First-principles data

formula & space group & case & functional & remark & result \\
\hline
alpha-aluminium oxide & - & Hf substituting for Al neighboring an interstitial H atom (Hf_Al–H_i), charge +1, spin 1/2, about C1 symmetry, nucleus: O with 4 Al at 1.88 to 2.00 Å and 1 H at 2.03 Å, 2.03 Å from the atom with the most spin, mean of 2 alike & DD-PBE0 on HSE06 geometries & this charge is never the stable one & Fermi contact hyperfine coupling a_iso of ¹⁷O -25.2 MHz; ¹⁷O anisotropic HFCC A_aniso (A∥ = A_iso + 2A_aniso) -8.76 MHz; ¹⁷O quadrupole coupling constant 2.08 MHz; atomic spin population (Voronoi partitioning) 0.046 electrons \\
V_O + 2H defect close to the Al2O3/GaN(0001) interface & - & 2.7 Å into the amorphous Al2O3 from interface 1, the Ga face, (0001), of GaN against Al2O3 & TASK & one site in one model; one charge is only metastable; the same calculation in HSE06 missed its lab check & Fermi level position above the GaN VBM where the stable charge state changes between +2 and +1 3.82 eV; Fermi level position above the GaN VBM where the stable charge state changes between +1 and 0 -0.49 eV \\
amorphous In-Ga-O with In:Ga = 2:1 & - & In atom (bonded to 6 O at 2.03 to 2.54 Å), defect-free, quenched sample 7 & HSE06 on r2SCAN geometries & such values missed their lab check, which had only other elements; a learned potential made the glass & ¹¹⁵In quadrupolar coupling constant C_Q -369 MHz \\
reaction Ru(dmbd)(CO)3* → Ru(CH3C(CH2)C(CH2)CH2)(CO)3* + H* on Ru(10-15) precovered with 1.2 dmbd per nm² & - & 1.69 nm² cell, dmbd: 2,3-dimethylbutadiene & harmonic transition-state theory on optB88-vdW//rev-vdW-DF2 & the same calculation in rev-vdW-DF2 missed its lab check on clean surfaces' barriers; may be too fast, as any rise to the separated fragments isn't counted & log10 of the reactive sticking probability at 300 °C, assuming no blocking by the layer 0.0 \\
gaseous CoCp(CO)(py) & - & name: carbonyl(cyclopentadienyl)(pyridine)cobalt & r2SCAN-D4//ωB97X-D3(BJ) & not checked against measurements; a ground state's spin is unsure & vertical ionisation energy (VIE) 5.94 eV; ionization energy (adiabatic) 5.41 eV; vertical electron affinity 0.59 eV; AEA 0.95 eV \\
4H-silicon carbide & - & antisite C on the Si sublattice neighboring O substituting for C (CSi–OC), 4H polytype, charge +1, Cs symmetry, local vibrational mode: the 2nd highest of 3, mostly of atoms other than the defect's C and O, in a phonon gap & HSE06 at r2SCAN's lattice & its lab check passed, but had no case like this & harmonic vibrational frequency 711 cm⁻¹ \\
niobium diboride (NbB2) & P6/mmm & Cr substituting for Nb (CrNb) & RPBE on r2SCAN geometries & not checked against measurements & Cr impurity formation energy, referenced to bulk Cr and bulk Nb 1.28 eV \\
Ge(100)-p(2×2) (clean, buckled dimers) & - & O atom (bonded to C, and to Ge of the surface) of intact adsorbed EtCOOH, coverage 0.78 per nm² & PBEsol ΔSCF on r2SCAN+rVV10 geometries & not checked against measurements; less sure, as electrons probably drifted into a level that the hole pulls down & core-level O 1s binding-energy shift relative to O bonded to C in gaseous EtCOOH -0.30 eV \\